{"formula": "orthorhombic TiMoSi2", "sg": "Pmn21", "xc": "DFT-PBE", "cell length a [Å]": 3.964, "cell length b [Å]": 6.064, "lattice parameter c [Å]": 4.854, "calculated density [g/cc]": 5.693, "mean NN distance [Å]": 2.520, "min. internuclear distance [Å]": 2.507}
{"formula": "GaInSb2", "sg": "P3m1", "case": "(11-20) surface, 4.4 Å film", "xc": "DFT-PBE", "remark": "doubtful: it includes the strain energy of another functional's geometry", "surface formation energy [J/m^2]": 0.27}